Simulation summary

## dissociation of an adsorbed C6 chain into CCCCC* and C* on the Mo(110) surface, chain-C6: a chain of bare carbon atoms
harmonic transition-state theory on rev-vdW-DF2 results
remark: this method missed its lab check on barriers
log10 k_fwd (s⁻¹) at 200 °C: -2.0
log10 k_fwd (s⁻¹) at 300 °C: 0.8
log10 k_fwd (s⁻¹) at 400 °C: 2.7
log10 of the backward rate constant in site⁻¹ s⁻¹ at 300 °C and unit coverages: 0.0

## Fe2P-type Pd2Si(10-10), Pd termination, smooth bare surface, surface termination: first layer 0.34 Å above second layer ((Si)), primitive in-plane cell
LAK + Boltzmann transport results
remark: the same calculation in r2SCAN missed its lab check on pure metals
1 - p (0 for a specular surface): 0.384
Δρ·d per surface, thick-film limit, averaged over current directions: 11.64 μΩ cm nm
(ρ − ρ_bulk)·d per surface of a thick film, current parallel to [0001]: 6.08 μΩ cm nm
(ρ − ρ_bulk)·d per surface of a thick film, current parallel to [1-210]: 17.12 μΩ cm nm
diffuse scattering fraction 1 - p before relaxation (0 for specular scattering): 0.369
surface-scattering contribution to the resistivity–thickness product per surface, thick-film limit, for fully diffuse scattering (p = 0): 30.28 μΩ cm nm

## gas-phase EI fragmentation pathway CrO2I2 + e⁻ → CrOI2 + O⁺ + 2e⁻
CCSD(T)//ωB97X-D3(BJ) results
remark: not checked against measurements; some of this molecule's thresholds have a large triples correction; spin-contaminated
thermodynamic energy threshold E_thr at 0 K: 18.19 eV

## pristine Ru(0001) compared with an amorphous Si3N4 surface carrying 4.3 NH2 and 4.3 NH groups per nm², initial uptake of bis(ethylcyclopentadienyl)ruthenium after the inhibitor iodoethane (100 Pa; a full layer wherever it stays), precursor pressure of 10 Pa
transition-state theory on optB88-vdW//r2SCAN+rVV10 (no better than guessing on published processes) results
remark: r2SCAN+rVV10 missed its lab check on sticking probabilities; first steps on ideal surfaces, not a film's selectivity; one patch of a glass that a learned potential made; the slab has a lower form; this approach missed its lab check on selectivity; uptake on Ru(0001) is rough; uptake on Si3N4 is rough
log10 of the ratio of the uptake rate on Ru(0001) to that on Si3N4 at 150 °C: 12.2
log10 of the ratio of the uptake rate on Ru(0001) to that on Si3N4 at 250 °C: 9.8
log10 of the ratio of the uptake rate on Ru(0001) to that on Si3N4 at 350 °C: 8.2